Calculated properties

r2SCAN+rVV10 predicts that CdAs<sub>2</sub> (No. 14) has an average Cd Bader charge of 0.55 e and an average As Bader charge of -0.27 e.
r²SCAN predicts that Sc2Fe5GaB2 (P4/mbm) has a net spin moment of 0.77 μ_B/atom.
r2SCAN+rVV10 gives LiHSO<sub>4</sub> (No. 14) a 44 component of the elastic stiffness tensor in Voigt notation of 12.4 GPa, a 55 component of the elastic stiffness tensor in Voigt notation of 15.2 GPa, a 66 component of the elastic stiffness tensor in Voigt notation of 20.0 GPa, a 15 component of the elastic stiffness tensor in Voigt notation of -3.1 GPa, a 25 component of the elastic stiffness tensor in Voigt notation of -18.5 GPa and a 35 component of the elastic stiffness tensor in Voigt notation of 7.6 GPa.
r2SCAN+U gives Li<sub>2</sub>CuP<sub>4</sub>O<sub>12</sub> (No. 2) a shortest P–O distance of 1.47 angstrom, a shortest Cu–O distance of 1.92 angstrom and a shortest Li–O distance of 1.95 angstrom.
r2SCAN+U gives CaBiCr<sub>2</sub>O<sub>6</sub> (No. 31) a ratio of bulk modulus to shear modulus of 2.16, a longitudinal speed of sound of 6.75 km s⁻¹, a speed of sound (transverse waves) of 3.61 km s⁻¹, an average elastic wave velocity v<sub>m</sub> of 4.03 km s⁻¹, a characteristic Debye temperature Θ of 538 K and an amorphous limit of the lattice thermal conductivity of 1.6 W/m·K.
r2SCAN+rVV10 predicts that RbKGeSeS<sub>2</sub> (No. 12) has an effective mass of holes in the b direction of 1.1 m_0, an effective hole mass along a direction tilted 15° from the normal to the a–b plane of 2.1 m_0 and a valence-band hole effective mass at an angle of 15° to a of 6.8 m_0.
r2SCAN+rVV10 gives Ag2GeTe4 (I-42m) an ε<sub>2</sub>^inter(3 eV) of 5.1 and an ε<sub>2</sub>^inter(5 eV) of 9.5.
r²SCAN gives YScMg<sub>4</sub>Zn<sub>2</sub> (No. 115) a real part of the dielectric function at 633 nm of -1.6 and an optical dielectric constant (imaginary part, 633 nm) of 19.